{"compound": "Hf3CoGe2", "space_group": "Pnma", "system": "(001) surface, 10.3 Å film", "method": "r2SCAN+rVV10", "density of states within about 0.2 eV of the Fermi energy [states/eV per atom]": 0.653}
{"compound": "(11-20) HgSbP surface", "space_group": "P3m1, No. 156", "system": "slab thickness = 3.8 Å", "method": "DFT (PBEsol)", "CBM depth below vacuum [eV]": 4.1}
{"compound": "Yb3Pd4", "space_group": "R-3", "method": "r2SCAN meta-GGA", "remark": "doubtful", "length of lattice vector a [Å]": 13.02}
{"compound": "Mn2CoAl", "space_group": "F-43m", "system": "Pd substituting for Co, 1 in 8", "method": "MS0", "remark": "doubtful: it includes the strain energy of another functional's geometry", "energy of substitution [eV]": -0.9}
{"compound": "Pt₂GeSn", "space_group": "Pmmn, No. 59", "method": "BLYP", "remark": "doubtful: it includes the strain energy of another functional's geometry", "formation energy [eV per atom]": -0.4}
{"compound": "Ta₄Ir₄Al₇Pb intermetallic", "space_group": "I4/mmm, No. 139", "system": "middle one of the dopant pairs", "method": "r2SCAN meta-GGA", "minimum distance between the two lead atoms [Å]": 3.518}
{"compound": "RhCu₂Al₃ intermetallic", "space_group": "P4/mmm, No. 123", "system": "(101)-oriented surface, slab thickness = 11.4 Å", "method": "DFT (PBEsol)", "density of states within about 0.2 eV of the Fermi energy [states/eV per atom]": 0.334}
{"compound": "AgPd₄Sn intermetallic", "space_group": "R3, No. 146", "method": "PET-MAD-S 1.6 (machine-learned potential)", "isotropic shear modulus μ (Hill approximation) [GPa]": 37.50, "polycrystalline Young's modulus (Hill) [GPa]": 103.0, "maximum phonon frequency at Γ (simulation cell) [1/cm]": 196.6, "E_mix (ref. Pd₅Sn and Ag₅Sn, both R32) [meV atom⁻¹]": 2.970, "Poisson's ratio (Hill)": 0.373, "longitudinal sound velocity vl (polycrystalline) [km s⁻¹]": 4.077}
{"compound": "Mg₈In intermetallic", "space_group": "I4/mmm, No. 139", "system": "neutral oxygen interstitial, 27-atom supercell", "method": "r2SCAN meta-GGA", "largest displacement of a host atom [Å]": 0.070}
{"compound": "strontium platinum silicide SrPt₂Si", "space_group": "P3₂12, No. 153", "method": "r2SCAN+SOC", "density of states within about 0.4 eV of the Fermi energy [states/eV per atom]": 0.362}
{"compound": "NbWPd2Si2", "space_group": "P21/m", "system": "(010) surface, 7.4 Å film", "method": "TM", "remark": "doubtful: it includes the strain energy of another functional's geometry", "surface energy σ [J/m²]": 2.7}
{"compound": "MgNi2Al", "space_group": "P4/mmm", "system": "(110) surface, 4.1 Å film", "method": "mBEEF", "density of states within about 0.2 eV of the Fermi energy [states/eV per atom]": 0.724}
{"compound": "GaAlBi2", "space_group": "I-42d", "system": "(110) surface, 9.0 Å film", "method": "DFT-LDA", "computed bandgap [eV]": 0.4}
{"compound": "Hf5ZrVN7", "space_group": "R3m", "system": "C substituting for N (site 5 of 7), 4.76% C", "method": "HSE06 hybrid DFT", "remark": "doubtful", "total spin moment per cell [μ_B]": 6.801}
{"compound": "Fe₃Pt₆MnNi₂ intermetallic", "space_group": "C2/m, No. 12", "method": "MACE-MPA-0 (machine-learned potential)", "remark": "not the ground state", "speed of sound (shear waves, polycrystal) [km s⁻¹]": 2.342, "Debye temperature from elastic wave velocities [K]": 323.9}
{"compound": "Y4AsSe3", "space_group": "Cmmm", "method": "HSE06 hybrid DFT", "density of states within about 0.4 eV of the Fermi energy [states/eV per atom]": 0.353}
{"compound": "Pt9AlSn2", "space_group": "P4/mmm", "system": "Co substituting for Pt (site 3 of 4), 1 in 36", "method": "r2SCAN+rVV10", "remark": "doubtful: it includes the strain energy of another functional's geometry", "energy of substitution [eV]": 0.6}
{"compound": "cadmium tin bromide Cd₂SnBr₆", "space_group": "C2/m, No. 12", "system": "isolated sheet, 1 monolayer", "method": "HISS+SOC", "ionization energy [eV]": 7.2}
{"compound": "Rb₄AuI₂Cl", "space_group": "P2/m, No. 10", "method": "HSE06 hybrid DFT", "computed largest eigenvalue gap in the neighborhood of the Fermi level [eV]": 3.895, "computed HOMO-LUMO gap [eV]": 3.895}
{"compound": "Ga4Al3P4As3", "space_group": "R3m", "system": "neutral As-on-Ga antisite (site 3 of 4), 42-atom cell", "method": "MVS", "computed largest eigenvalue gap in the neighborhood of the Fermi level [eV]": 0.614, "computed HOMO-LUMO gap [eV]": 0.614}
{"compound": "Ti₃MoGa₂ intermetallic", "space_group": "Cmmm, No. 65", "system": "(100)-oriented surface, slab thickness = 8.5 Å", "method": "DFT (PBEsol)", "work function Φ [eV]": 4.5}
{"compound": "tin selenide Sn₃Se₄", "space_group": "R-3m, No. 166", "system": "isolated sheet, 1 monolayer", "method": "r2SCAN+rVV10", "formation energy [eV per atom]": -0.4}
{"compound": "α-CuInSe₂", "method": "SevenNet-l3i5 (machine-learned potential)", "formation energy [eV per atom]": -0.4, "experiment": "formation enthalpy = -200 kJ/mol"}
{"compound": "Ti₄CrCN₄", "space_group": "C2/m, No. 12", "system": "neutral carbon antisite on the nitrogen site (next to 2 Cr and 4 Ti), 30-atom supercell", "method": "PBEsol+DMFT", "remark": "not the ground state", "largest local d moment surviving at long times in the paramagnet [μ_B]": 1.786, "largest equal-time local magnetic moment of any d shell [μ_B]": 2.374}